Simulation summary

Crystal & Symmetry & Theory & Volume per atom [Å^3/atom] \\
\hline
CuGaF6 & R-3 & r2SCAN+U & 11 \\